DFT results

Q: What does HSE06 give for ScLaPt2Al2 (P-3m1) (at 8 GPa) (remark: without LO-TO splitting)?
A: The highest phonon wavenumber at q = 0 (without LO–TO splitting) is 355 cm⁻¹.

Q: What does vdW-DF2 give for Zn2Si (#225) (remark: without LO-TO splitting)?
A: The highest phonon wavenumber at q = 0 (without LO–TO splitting) is 142 cm⁻¹.